First-principles data

| compound | space group | functional | bulk modulus K [GPa] |
|---|---|---|---|
| Nb3IrPt2 | P4/mmm | PET-OMAD-S (machine-learned potential) | 230 |